ordered PbTe₀.₅S₀.₅ (R3̄m) was studied in DFT (r2SCAN), where its calculated electronic band gap equals 0.88 eV.

Within hybrid DFT (HSE06), half-Heusler ZnLiAs is found to have a calculated electronic band gap of 1.59 eV. Experimentally, it has a band gap of 1.51 eV.